| compound | theory | remark | glass-limit thermal conductivity at room temperature from Cahill's formula [W m⁻¹ K⁻¹] | high-temperature k_min from the Cahill model [W m⁻¹ K⁻¹] | longitudinal sound velocity [km/s] | transverse sound velocity [km/s] |
|---|---|---|---|---|---|---|
| melt-quenched amorphous Hf-Al-O (cation ratio Hf:Al = 62:38) | r²SCAN+rVV10 | a learned potential made the glass | 1.0 | 1.2 | 5.24 | 2.75 |